First-principles data

Within PBEsol, the v_Y⁰ defect in Y-Pt-Cu compound YPtCu₄ (No. 216) (relative to the pure elements, supercell of 24 atoms) (remark: doubtful: it includes the strain energy of another functional's geometry) is found to have an energy of formation of 4.31 eV.